Calculated properties

According to r²SCAN, tetragonal Sr2Rh4InGa3 [P-4m2] has a shear elastic modulus of 31.7 GPa, a modulus of elasticity of 86.1 GPa, a negative ratio of transverse to axial strain of 0.36, a crystal density of 7.65 g/cm3, an inverse volume compressibility of 101 GPa and a universal anisotropy of 0.15.